First-principles data

Calculations on AlClF2 adsorbate on NiAl(100), Al-terminated with r2SCAN+rVV10//rev-vdW-DF2 (remark: the same calculation in rev-vdW-DF2 missed its lab check) yield a chemisorption or physisorption energy (negative if bound) of -3.09 eV and a formation energy (reference phases: Al(s), HCl(g), HF(g), H2(g)) of -6.67 eV.
With PBEsol, we obtain for the band of the Si-O stretch of O bonded to three Al and Si (mixed with the symmetric Al-O stretch of O bonded to three Al and Si; one mode per cell) at the reacting site after the step SiMe3Cl → SiMe3* + Cl* on clean α-Al2O3(0001) surface (slab model with a cell area of 1.4 nm²) (remark: not checked against measurements; other bonds also changed, which the equation doesn't show; the product may have lower forms) an integrated IR absorption intensity per cell, polarised along the surface normal of 98 km/mol.
Calculations on decohesion at a (100) layer of interstitial hydrogen atoms in gallium sesquioxide in C2/m, no. 12 (β-gallia structure, axes ordered b < c < a, monoclinic angle 104°, H coverage 11.29 nm⁻² or 2 per 2D primitive cell, neutral cell, cleavage across a 1.83 Å interplanar gap, both faces O-terminated) with HSE06 on r2SCAN geometries (remark: not checked against measurements; the guests' form in the crystal is probably only metastable) yield a relaxed ΔW_sep per H atom (bulk-to-surface E_seg, negative if embrittling) of -0.92 eV, a relaxed (W_sep − W_sep,pure)/W_sep,pure of -151.5 % and an ideal work of separation to form two relaxed surfaces of -0.568 J/m^2.
Calculations on gaseous IrH(PF3)2 (name: hydridobis(trifluorophosphine)iridium) with G0W0@ωB97X-D3(BJ)//ωB97X-D3(BJ) (remark: not checked against measurements) yield a negative of the energy of occupied level 1 relative to vacuum, counted from the highest, degenerate levels grouped of 8.9 eV, a negative of the energy of occupied level 2 relative to vacuum, counted from the highest, degenerate levels grouped of 9.2 eV, a negative of the energy of occupied level 3 relative to vacuum, counted from the highest, degenerate levels grouped of 10.4 eV, a negative of the energy of occupied level 4 relative to vacuum, counted from the highest, degenerate levels grouped of 13.0 eV, a negative of the energy of occupied level 5 relative to vacuum, counted from the highest, degenerate levels grouped of 13.4 eV and a negative of the energy of occupied level 6 relative to vacuum, counted from the highest, degenerate levels grouped of 15.0 eV.
Calculations on the V_Ga defect in zinc blende gallium(III) antimonide in F-43m, no. 216 (total magnetization (μB): 1 for q = -2, 0 for q = -3) with HSE06 + one-dimensional multiphonon theory (remark: from an extrapolated curve; other routes probably dominate; such values missed their lab check badly, and real capture can be far faster) yield a hole capture cross-section σ_p at 300 K via direct multiphonon emission, defect charge q = -3 before capture of 6.5e-22 cm², a hole capture cross-section σ_p at 450 K via direct multiphonon emission, defect charge q = -3 before capture of 7.4e-20 cm², a direct multiphonon hole capture coefficient at 300 K for the defect in charge state -3 of 1.1e-14 cm³/s and an E_a of the hole-capture cross-section σ_p(T) around 300 K (initial charge state q = -3) of 0.30 eV.
With B3LYP-D4/C-PCM, we obtain for the first transition state in the aqueous cleavage of the B-O bond of B(OH)2-OSi(OH)3 (a cluster model of borosilicate glass) by water (6 further explicit waters, in pure water, associative path; at this point: B-O forms) a boron–oxygen separation along the bond to the leaving group of 1.398 Å, an imaginary frequency magnitude of 236 cm^-1, an internuclear distance of the nascent B–O bond of 2.009 Å and an entering group–reaction centre–leaving group angle of 101 deg.
Calculations on the Ca_Al defect in ordered Ga0.25Al0.75P in P-43m, no. 215 (chemically ordered alloy) with r²SCAN yield a nearest-neighbour Ca–P distance, charge state 0 of 2.69 Å and an off-center displacement of Ca (charge state 0) of 0.31 Å.
With optB86b-vdW on r2SCAN geometries, we obtain for vacancy-assisted Ga migration in hafnium(IV) carbide in Fm-3m, no. 225 (substitutional on the C site, paired with V_C) (remark: not checked against measurements; activation energies built on it missed their lab check) a migration barrier in all three dimensions of 3.28 eV and a maximum saddle-point energy of the dopant-moving jumps, with the lowest dopant–vacancy pair as zero of 2.38 eV.
With LC-ωPBE-D3(BJ)/SMD//B3LYP-D4 with no outer waters and a literature proton hydration energy, we obtain for the aqueous equilibrium [Y(HSO4)(H2O)8]²⁺ ⇌ [Y(SO4)(H2O)7]⁺ + H2O + H⁺ (ligand, in any protonation state: sulfate) (remark: the same calculation in ωB97M-V/SMD missed its lab check; the method's mean absolute error on like measurements is 4.1 log units) a pKa (25 °C) of -6.2.
With HSE06-D3(BJ)//r2SCAN+rVV10, we obtain for the reaction N-Al(NH2)(OiPr)* + NH3 → N-Al(NH2)2* + iPrOH (co-reactant's ligand exchange; following N-H* + AlMe2(OiPr) → N-AlMe(OiPr)* + CH4 and then N-AlMe(OiPr)* + NH3 → N-Al(NH2)(OiPr)* + CH4; the grafted Al is bonded to one N and two NH2 of the surface) on (0001) surface of β-Si3N4 covered with NH2 (6.0 nm⁻²) and NH (6.0 nm⁻²) (computational cell spanning 1.50 nm^2) (remark: not checked against measurements; includes a rearrangement of the surface; other bonds change too) an adsorption energy prior to reaction (negative values indicate binding) of -0.53 eV.
Calculations on the reaction of H3PO4 with SiF3–OSi(OSiH3)3 (model compound for SiO2) that cleaves the Si–O linkage in aqueous solution (3 additional explicit water molecules, 1 M etchant, associative mechanism) with ωB97M-V/SMD//B3LYP-D4 (remark: this method missed its lab check) yield a Gibbs energy change from the separated reactants to the first intermediate (adduct) at 25 °C of 6.0 kJ mol⁻¹.
With r2SCAN+rVV10, we obtain for acetic acid adsorbed on bare anatase TiO2(001) (coverage 0.78 per nm², intact) (remark: the real surface's reconstruction is left out; the surface is metastable, as it has a lower form; at best metastable, as a reacted form is lower in r2SCAN+rVV10; a bond of the surface opens) an E_def,surf of 1.65 eV, an adsorbate contribution to the deformation energy of 2.64 eV, an interaction energy (E_int) of the distorted fragments, adsorbate and surface of -6.46 eV and a nonlocal correlation contribution to the adsorption energy (dispersion) of -0.23 eV.
With r²SCAN, we obtain for SiC (polytype 4H, P63mc) with 7.6×10²⁰ cm⁻³ of Pb impurities at 1.56% occupancy of the Si sublattice (periodic supercell, dopant charge state q = 0, h site next to 4 C, undoped r2SCAN cell parameters, site point group 3m, SOC not included) (remark: the same calculation in HSE06 missed its lab check; another form is close in energy, and other methods may prefer it) a calculated doping-induced band gap change between the host-like band edges of -0.013 eV.
With LAK on r2SCAN geometries, we obtain for an O atom (of a hydroxyl; neighbours Zn at 1.91 Å (which has 4 O), Zn at 1.94 Å (4 O), Zn at 2.13 Å (5 O); H at 0.994 Å; 0.99 Å from the defect) at interstitial H (charge -1; as a hydroxyl; nearest metals Zn at 2.0 Å, Zn at 2.3 Å, Zn at 2.5 Å, Zn at 2.5 Å and Zn at 2.8 Å) in amorphous indium zinc oxide with an atomic In:Zn ratio of 1:5 (remark: such values missed their lab check; a learned potential made the glass; it may ionize in a larger cell; metals trap two of the electrons, and in HSE06 such forms are almost never as stable as charge +1; the sign means little, as η is near 1) a ¹⁷O NMR quadrupolar coupling parameter C_Q of -4.79 MHz and an electric field gradient asymmetry parameter of 0.80.
With HISS, we obtain for an O vacancy near the interface of SiO2 on polar Al0.25Ga0.75N surfaces (5.9 Å into the amorphous SiO2 from interface 1, the metal face, (0001), of Al0.25Ga0.75N against SiO2, total charge 0, reaction: among the atoms of Si-Si + H2, a step that breaks H-H and forms Si-H and Si-H) (remark: one path at one site in one model; may include a change elsewhere in the stack; the reactants have a lower arrangement; not checked against measurements) a relative energy of the initial state (zero: separated neutral site and H2 gas molecule) of 0.21 eV.
Calculations on one impact of a neutral 15 eV Ar atom on Cl-covered monoclinic HfO2(-111) with 2.3 terminal (on-top) and 6.9 bridging Cl per nm² (incident along the normal, aimed at a point 0.1 Å from the highest atom, which is Cl, on a line that passes 0.07 Å from Cl 2.1 Å above the top and 0.70 Å from Hf 0.2 Å below the top, slab at 0 K, depths below the host's highest atom, negative above it) with r2SCAN molecular dynamics (remark: the total energy wasn't well conserved; one trajectory, not a mean) yield a potential energy change at 98.8 fs of 9.41 eV, a potential energy change at 133.9 fs of 8.28 eV, a potential energy change at 166.9 fs of 7.17 eV, a potential energy change at 208.9 fs of 7.52 eV and a potential energy change at 292.9 fs of 6.49 eV.
Calculations on Zn-doped Si3Ge (P-4m2, 2.08% of Si sites substituted, 7.5×10²⁰ cm⁻³) (ordered alloy, periodic array of neutral dopants, site beside 2 Si and 2 Ge, at the undoped r2SCAN lattice, a competing form, moved to the site beside 4 Si, site symmetry -42m) with r²SCAN (remark: not checked against measurements) yield an energy relative to the preferred form with site symmetry mm2 of 0.18 eV, a mean radius R_1 of the first coordination shell of Zn of 2.368 Å and a displacement Δr of Zn relative to the host lattice site of 0.00 Å.
With HSE06, we obtain for the As_i defect in rhombohedral dibismuth triselenide in R-3m, no. 166 (remark: a lower state may be missing; spin-orbit coupling matters here, and is left out; a charge may not be stable; the guest may have taken a host atom's site; this method missed its lab check) a (−/+) level relative to the valence band maximum of 0.79 eV and a (−/+) level's depth below the conduction band minimum of 0.05 eV.
Calculations on the reaction 1/2 [Al(CH3)2Cl]2(g) + 1/4 [CuCl]4(g) → Cu(s) + Al(CH3)Cl2(g) + CH3(g) with rev-vdW-DF2 (remark: this method missed its lab check, putting depositions too far uphill) yield an E_elec(products) − E_elec(reactants) of 1.29 eV, a free energy of reaction, ΔG_r, at 200 °C and a partial pressure of 1 bar for each gas of 0.30 eV, a free energy of reaction, ΔG_r, at 300 °C and a partial pressure of 1 bar for each gas of 0.11 eV and a free energy of reaction, ΔG_r, at 400 °C and a partial pressure of 1 bar for each gas of -0.07 eV.
Calculations on an O atom (neighbours Ga at 1.86 Å (which has 4 O), Ga at 1.87 Å (4 O), In at 2.17 Å (6 O)) in amorphous indium gallium oxide with an atomic In:Ga ratio of 1:5 (quenched sample no. 8, free of defects, convolved with a 1 eV broadening function, energies calibrated on the observed peak of ZnO) with r2SCAN with a full core hole (remark: not checked against measurements; a learned potential made the glass) yield an O K-edge XANES peak height (absolute cross section, peak 1 of 3) of 0.98 Mb, a cross section at the 2nd of 3 maxima in the O K-edge NEXAFS of 1.05 Mb and an O K-edge NEXAFS cross section at the 3rd of 3 maxima of 0.39 Mb.
With PBEsol (partly with r2SCAN force constants) + T-matrix and Boltzmann transport, we obtain for the Na_Al defect in zinc blende aluminium antimonide (N_defect = 1e20 cm^-3, charge state -2, free-carrier scattering omitted) (remark: the same calculation in r2SCAN missed its lab check on dopants that give free carriers; the defect's scattering is probably a little low; rough, as an atom is too loosely held to be harmonic) a lattice thermal conductivity at 300 K with defect scattering from force-constant changes only of 12.3 W/mK.
Calculations on the gas-phase dissociation La(NH2)(NEtMe)2 → La(NEtMe)2 + NH2 with r2SCAN-D4//ωB97X-D3(BJ) (remark: not checked against measurements) yield a dissociation energy at 0 K of 3.83 eV.
With RPBE//rev-vdW-DF2, we obtain for the reaction Ru(C2H5)Cp(CO)2* + O* → Ru(cyclo[CCHCHCHCH])(C2H5)(CO)2* + OH* on Ru(10-15) precovered with 5.9 O per nm² (periodic surface cell of 1.69 square nanometres) (remark: the layer rearranges into a higher form than its reference, and a lower one may exist; the barrier may be far too high, as the path may not begin at the reactant's lowest pose; the search may have missed a lower arrangement of the layer) an activation energy E_a (reference: reactants adsorbed separately) of 1.54 eV.
With LAK on r2SCAN geometries, we obtain for an O atom (bonded to 2 Ga and 1 Zn; 2.70 Å from the defect) at interstitial H (charge -1; as H on metal; nearest metals Ga at 1.5 Å, Zn at 2.0 Å, Ga at 3.0 Å, Ga at 3.3 Å and Ga at 3.3 Å) in amorphous gallium zinc oxide with an atomic Ga:Zn ratio of 5:1 (remark: such values missed their lab check; a learned potential made the glass; usually not the lowest form at this charge; includes a lasting rearrangement of the glass) a ¹⁷O NMR quadrupolar coupling parameter C_Q of 5.66 MHz.
With DD-r2SCAN, we obtain for a Cr_i-Zn_Si pair in diamond cubic elemental silicon in Fd-3m, no. 227 (ground-state configuration in each charge state) an acceptor ionization energy (−/0) of 0.84 eV, a pressure dependence of the (0/-1) level above E_V, d(E_T − E_V)/dP of -1 meV/GPa and a pressure coefficient of the (0/-1) transition level relative to the conduction band, as depth below the CBM of -16 meV/GPa.
With r2SCAN on HSE06 geometries, we obtain for Cd on Ga's site next to Ge on Ga's site in wurtzite GaN in P63mc (charge +1, spin 1/2, about C1 symmetry, nucleus: Ge with 4 N at 1.83 to 1.89 Å, part of the defect, 3.92 Å from the atom with the most spin) (remark: the isotropic part lacks core polarization) a ⁷³Ge isotropic HF parameter a of 0.94 MHz and a b(⁷³Ge) (hyperfine tensor with A∥ = a + 2b) of -0.02 MHz.
With HSE06, we obtain for a vanadium-on-Y substitution in cubic yttrium sesquioxide in Ia-3, no. 206 (on Y bonded to 6 O at 2.28 Å on average, magnetization 0 μB per cell at charge +2 and 1 μB per cell at charge +1) (remark: such barriers missed their lab check, and real ones can be far lower) a ΔE_b for e⁻ capture (Marcus), initial charge state +2 of 0.98 eV.
With HSE06 on r2SCAN geometries, we obtain for an O atom (bonded to 1 In and 2 Ga; 2.79 Å from the defect) at interstitial H (charge -1; as a hydroxyl; nearest metals Ga at 2.4 Å, In at 2.7 Å, In at 2.8 Å, Ga at 2.8 Å and In at 3.0 Å) in amorphous In-Ga oxide (In:Ga = 2:1) (remark: such values missed their lab check; a learned potential made the glass; it may ionize in a larger cell; metals trap two of the electrons, and in HSE06 such forms are almost never as stable as charge +1; the sign means little, as η is near 1) a ¹⁷O NMR quadrupolar coupling parameter C_Q of 4.53 MHz.
With rev-vdW-DF2, we obtain for the band of the wag of CH2 bonded to two C (mixed with the bend of CH bonded to two C and Ru; the higher in wavenumber of 2 such; one mode per cell) at the reacting site after the step Ru(chd)(CO)3 → Ru(chd)(CO)2* + CO (chd = 1,3-cyclohexadiene) on hydroxylated (101) face of α-cristobalite SiO2 with 4.9 OH nm⁻² present as single silanols (slab model with a cell area of 1.6 nm²) (remark: not checked against measurements; the product may have lower forms) an integrated IR absorption intensity per cell, polarised along the surface normal of 0.0 km/mol.
Calculations on TS1 (MoO2(OH)-OMoO2OH + HF, Mo–O cleavage, MoO3 cluster model, aq.) (4 further explicit waters, etchant at 1 mol/L, a path on which the metal first binds the new group; at this point: Mo-F forms and H transfer) with ωB97M-V/SMD//B3LYP-D4 yield a Mo–O(leaving group) Wiberg bond index of 0.91, an IAO net charge q(Mo) of the central atom of 1.92 e, an IAO partial charge of the leaving oxygen atom of -0.81 e and a Wiberg bond index (WBI) for the incipient Mo–F bond of 0.08.
Calculations on the band of the rock of CH3 bonded to Mo and Si (the 2nd highest in wavenumber of 3 such; 2 modes per cell) at the reacting site after the step SiMe3(NMe2) → SiMe3* + NMe2* on bare molybdenum (110) substrate (slab model with a cell area of 1.1 nm²) with PBEsol (remark: not checked against measurements; the product may have lower forms) yield an integrated IR absorption intensity per cell, polarised along the surface normal of 0.4 km/mol.
With r²SCAN, we obtain for an H atom (of a hydroxyl; nearest O at 0.980 and 1.86 Å; its O has In at 2.22 Å (which has 5 O), In at 2.30 Å (6 O), In at 2.38 Å (6 O)) at interstitial H (charge +1; as a hydroxyl; nearest metals In at 2.4 Å, In at 2.6 Å, In at 2.7 Å, In at 2.9 Å and In at 3.0 Å) in amorphous In2O3 (remark: such values missed their lab check, which had only other elements; a learned potential made the glass) a NQCC C_Q for ²H of 0.251 MHz and an electric field gradient asymmetry parameter of 0.01.